formula  space group  system  method  remark  ΔH<sub>f</sub> [eV atom⁻¹]  experimental value
chalcopyrite CuInSe2  I-42d  -  GGA-PBEsol  -  -0.34  formation enthalpy -200 kJ/mol
TaAsSe  Immm, No. 71  -  HSE06 hybrid DFT  -  -0.65  -
LaRuMnSi<sub>2</sub>  I-4m2, No. 119  -  r2SCAN meta-GGA  -  -0.78  -
C<sub>6</sub>H<sub>8</sub>N<sub>3</sub>O<sub>5</sub>Re  P-1, No. 2  -  optB88-vdW  doubtful: it includes the strain energy of another functional's geometry  -0.61  -
TiOF2  P4/mmm  -  RPA@r2SCAN  -  -3.25  -
ScCu<sub>5</sub>Sb  P4/mmm, No. 123  -  r2SCAN meta-GGA  -  0.07  -
Co<sub>4</sub>Pd<sub>3</sub>Ni<sub>3</sub>  P3m1, No. 156  -  vdW-DF2  doubtful: it includes the strain energy of another functional's geometry  0.20  -
RhFeBi<sub>2</sub>O<sub>8</sub>  Cmmm, No. 65  -  r2SCAN meta-GGA  -  -1.07  -
Tl<sub>2</sub>NbBr<sub>2</sub>I<sub>4</sub>  I4/mmm, No. 139  -  rSCAN  doubtful: it includes the strain energy of another functional's geometry  -0.89  -
Al<sub>3</sub>GaP<sub>4</sub>S<sub>12</sub>Se<sub>4</sub>  P1, No. 1  -  r2SCAN meta-GGA  -  -0.61  -
LaNi<sub>4</sub>Si  Cmmm, No. 65  -  vdW-DF-cx  -  -0.52  -
Ag3BiSe4  I-42m  -  r2SCAN meta-GGA  -  -0.11  -
In<sub>3</sub>GaN<sub>3</sub>Sb  P3m1, No. 156  -  SCAN+rVV10  -  -0.09  -
FePt3Pd12  P4/mmm  -  MACE-MPA-0 (machine-learned potential)  -  -0.05  -
RuNi3Cu3Al  R3m  -  SevenNet-0 (machine-learned potential)  -  -0.07  -
Na2ScSbSe2S2  P2/m  -  PET-MAD-S 1.6 (machine-learned potential)  -  -1.33  -
MnFe2Si  P42/mmc  -  optPBE-vdW  doubtful: it includes the strain energy of another functional's geometry  -0.20  -
La4CuAg2In  R-3m  -  GGA-PBEsol  -  -0.27  -
Ge2Sn3ZnO6  P4mm  -  r2SCAN meta-GGA  doubtful: it includes the strain energy of another functional's geometry  -1.20  -
BaLaNaS<sub>3</sub>  Cmcm, No. 63  -  r2SCAN meta-GGA  -  -2.12  -
TiSn<sub>2</sub>PtSe<sub>8</sub>  P2/m, No. 10  -  r2SCAN+D3(BJ)  -  -0.61  -
La<sub>4</sub>Y<sub>2</sub>Ge<sub>3</sub>Se<sub>3</sub>  Cm, No. 8  -  r2SCAN meta-GGA  -  -1.65  -
Al<sub>5</sub>N<sub>2</sub>PAs<sub>2</sub>  R3m, No. 160  R3m order with 30% unlike pairs  r2SCAN meta-GGA  -  -0.65  -
Li<sub>2</sub>TeBr<sub>6</sub>  R-3, No. 148  -  TM  doubtful: it includes the strain energy of another functional's geometry  -1.11  -